Computed values

formula	space group	case	method	remark	result
amorphous SiO<sub>2</sub> with 4.1×10¹⁴ OH/cm²	-	tetrakis(ethylmethylamido)hafnium adsorbed on a full inhibitor layer of (dimethylamino)trimethylsilane (bound by SiMe3(NMe2) + H* → SiC3H9* + C2H7N; 2.8 per nm²), less one molecule per cell,, 1.45 nm² surface unit cell	transition-state theory on optB88-vdW//r²SCAN+rVV10	not checked against measurements; one patch of a glass that a learned potential made; the slab has a lower form; with estimated vibrations	base-10 logarithm of the rate constant for desorption of the intact molecule in s⁻¹ at 150 °C 7.6; base-10 logarithm of the rate constant for desorption of the intact molecule in s⁻¹ at 250 °C 10.0; base-10 logarithm of the rate constant for desorption of the intact molecule in s⁻¹ at 350 °C 11.7
a-InGaZnO<sub>4</sub> at a low density of 5.53 g/cm³	-	O atom (bonded to 1 In, 1 Ga and 2 Zn; 2.67 Å from the defect) at interstitial H (charge +1; as a hydroxyl; nearest metals Zn at 2.4 Å, In at 2.6 Å, In at 2.7 Å, Ga at 2.9 Å and In at 3.4 Å)	HSE06 on r²SCAN geometries	such values missed their lab check; a learned potential made the glass; includes a lasting rearrangement of the glass	¹⁷O quadrupolar coupling constant C_Q 3.81 MHz
monoclinic HfO<sub>2</sub>	-	point defect Pd<sub>Hf</sub>, total magnetic moment 2 μB for q = +2 and 1 μB for q = +1	HSE06 hybrid DFT	from an extrapolated curve; such values missed their lab check	E(q = +2, R<sub>eq</sub> of q = +1) − E(q = +2, R<sub>eq</sub> of q = +2) 0.90 eV; Huang–Rhys factor on the q = +2 potential energy surface, starting from the q = +1 structure 30
reaction CH<sub>3</sub>C(CH)C(CH<sub>2</sub>)CH<sub>3</sub>* + O* → CH<sub>3</sub>C(CH)C(CH)CH<sub>3</sub>* + OH* on the Ru(10-11) surface	-	-	harmonic transition-state theory on r²SCAN+rVV10//rev-vdW-DF2	the same calculation in rev-vdW-DF2 missed its lab check on barriers	base-10 logarithm of the per-site forward rate constant in s⁻¹ at 200 °C and unit coverages 0.3; base-10 logarithm of the per-site forward rate constant in s⁻¹ at 300 °C and unit coverages 2.6; base-10 logarithm of the per-site forward rate constant in s⁻¹ at 400 °C and unit coverages 4.2; log10 of the reverse rate coefficient in s⁻¹ per surface site at 300 °C, for unit coverages of the reacting species 1.8
diamond cubic Si	Fd-3m	point defect Ag<sub>i</sub>, defects of charge +1 at 1 × 10²⁰ cm⁻³, no scattering by free electrons or holes	HSE06 (partly with r²SCAN force constants) + T-matrix and Boltzmann transport	the same calculation in r2SCAN missed its lab check on dopants that give free carriers	mean phonon-defect scattering rate at 1 THz (force-constant perturbation only) 0.032 ns⁻¹; mean phonon-defect scattering rate at 1.5 THz (force-constant perturbation only) 0.17 ns⁻¹; mean phonon-defect scattering rate at 2 THz (force-constant perturbation only) 0.63 ns⁻¹; mean phonon-defect scattering rate at 3 THz (force-constant perturbation only) 7.3 ns⁻¹; mean phonon-defect scattering rate at 4 THz (force-constant perturbation only) 44 ns⁻¹; mean phonon-defect scattering rate at 6 THz (force-constant perturbation only) 47 ns⁻¹
splitting of AlH(CH<sub>3</sub>)I* into AlHI* and CH<sub>3</sub>* on the Al<sub>3</sub>Ti(110) surface with aluminum as the outermost layer	-	-	r²SCAN+rVV10//rev-vdW-DF2	the same calculation in rev-vdW-DF2 missed its lab check; the top lies below the separated reactants or products	E<sub>a</sub> from the adsorbed reactant 0.42 eV; TS energy vs. gas-phase reactant -1.69 eV
O at the Σ11 (332)[1-10] symmetric tilt grain boundary in bcc Mo	-	one solute atom per 0.93 nm²	r2SCAN meta-GGA	not checked against measurements	solute segregation energy at the fracture surface, lowest-energy site of both surfaces, relative to an interstitial site in bulk Mo (negative means attraction to the surface) -3.81 eV
beta-Si<sub>3</sub>N<sub>4</sub>	-	point defect N<sub>i</sub>, charge -3, atom: N with 2 Si at 1.64 Å, 4.4 Å from the defect	r2SCAN meta-GGA	-	N Bader charge q (ground state) -2.21 e; defect-induced change in the Bader charge on nitrogen 0.10 e
amorphous mixed oxide of indium, gallium and zinc in the atomic proportions 5:1:3	-	O atom (neighbours In at 2.10 Å (which has 5 O), In at 2.12 Å (6 O), Zn at 2.13 Å (5 O), In at 2.14 Å (6 O)), sample 4, generated by quenching, no defect introduced, smeared by 1 eV, energy axis anchored to the peak position measured for ZnO	r²SCAN with half a core hole	not checked against measurements; a learned potential made the glass	X-ray absorption cross-section σ at O K-edge peak 1 of 2 1.20 Mb; X-ray absorption cross-section σ at the 2nd of 2 O K-edge peaks 1.05 Mb